Relaxed structures from a DFT study of atomic N adsorbed on Si-terminated CoSi2(111) precovered with 5.4 SiCl per nm²

They can include metastable forms and reference structures, such as a clean host or a free molecule. Learned potentials proposed many of the starting structures, and made any amorphous part.

A slab (Cl6Co36NSi78), relaxed in rev-vdW-DF2 with the first 54 atoms held:
121
Lattice="11.3475 0 0 -5.6737 9.8272 0 0 0 27.5" pbc="T T F"
Si 0 2.184 6
Si 3.783 2.184 6
Si 7.565 2.184 6
Si -1.891 5.46 6
Si 1.891 5.46 6
Si 5.674 5.46 6
Si -3.782 8.735 6
Si 0 8.735 6
Si 3.783 8.735 6
Co 1.891 1.092 6.772
Co 5.674 1.092 6.772
Co 9.456 1.092 6.772
Co 0 4.368 6.772
Co 3.783 4.368 6.772
Co 7.565 4.368 6.772
Co -1.891 7.643 6.772
Co 1.891 7.643 6.772
Co 5.674 7.643 6.772
Si 0 0 7.544
Si 3.783 0 7.544
Si 7.565 0 7.544
Si -1.891 3.276 7.544
Si 1.891 3.276 7.544
Si 5.674 3.276 7.544
Si -3.783 6.552 7.544
Si 0 6.552 7.544
Si 3.783 6.552 7.544
Si 1.891 1.092 9.088
Si 5.674 1.092 9.088
Si 9.456 1.092 9.088
Si 0 4.368 9.088
Si 3.783 4.368 9.088
Si 7.565 4.368 9.088
Si -1.891 7.643 9.088
Si 1.891 7.643 9.088
Si 5.674 7.643 9.088
Co 0 0 9.861
Co 3.783 0 9.861
Co 7.565 0 9.861
Co -1.891 3.276 9.861
Co 1.891 3.276 9.861
Co 5.674 3.276 9.861
Co -3.783 6.552 9.861
Co 0 6.552 9.861
Co 3.783 6.552 9.861
Si 0 2.184 10.633
Si 3.783 2.184 10.633
Si 7.565 2.184 10.633
Si -1.891 5.46 10.633
Si 1.891 5.46 10.633
Si 5.674 5.46 10.633
Si -3.782 8.735 10.633
Si 0 8.735 10.633
Si 3.783 8.735 10.633
Si 0.007 0.009 12.18
Si 5.67 3.248 12.175
Si -1.882 3.265 12.175
Si 1.9 3.289 12.18
Si -3.768 6.544 12.184
Si 3.79 6.543 12.179
Si 0.02 6.551 12.178
Si -1.869 9.824 12.188
Si 1.904 9.822 12.171
Co -1.874 5.447 12.943
Co 5.685 5.427 12.916
Co -3.773 8.743 12.925
Co 3.789 8.734 12.937
Co 0.008 2.193 12.956
Co 3.776 2.172 12.973
Co 7.568 2.177 12.959
Co 1.908 5.479 12.986
Co 0.03 8.733 12.967
Si 1.879 1.085 13.744
Si 5.673 1.09 13.738
Si 9.466 1.096 13.717
Si 0.03 4.378 13.738
Si 3.786 4.367 13.727
Si 7.568 4.364 13.716
Si -1.886 7.649 13.694
Si 5.687 7.62 13.674
Si 1.914 7.651 13.772
Si 0.014 2.21 15.235
Si 7.564 2.175 15.229
Si 5.661 5.435 15.201
Si -1.887 5.462 15.213
Si -3.808 8.741 15.217
Si 0.014 8.746 15.25
Si 3.826 8.747 15.192
Si 3.742 2.141 15.257
Si 1.931 5.488 15.299
Co 5.73 7.54 15.958
Co -1.894 7.667 16.006
Co 1.82 1.036 16.104
Co 5.642 1.091 16.135
Co 9.484 1.1 16.095
Co 3.788 4.307 16.08
Co 0.001 4.403 16.115
Co 7.575 4.355 16.097
Co 1.96 7.701 16.194
Si -3.713 6.543 16.593
Si 7.568 0.006 16.698
Si -1.833 3.308 16.682
Si 5.639 3.304 16.687
Si -0.088 6.621 16.718
Si -1.949 9.802 16.685
Si 1.907 3.178 16.774
Si 5.623 9.743 16.9
Si 4.01 7.198 17.348
N 5.237 8.331 17.842
Si 3.354 4.984 18.142
Si 6.308 1.485 18.236
Si 8.841 1.481 18.213
Si 7.574 3.643 18.214
Si 0.725 4.735 18.204
Si 1.721 6.952 18.266
Cl 3.897 4.351 20.039
Cl 7.607 4.598 20.034
Cl 9.587 1.012 20.069
Cl 5.534 1.058 20.091
Cl -0.018 4.278 20.068
Cl 1.673 7.788 20.142
